First-principles data

formula  system  method  calculated bandgap [eV]
Co3 Fe1 Sc4  (100)-oriented film, about 9 Å thick ({110} on the underlying cubic axes), with Ir for the outermost Co  HSE06 hybrid DFT  0.00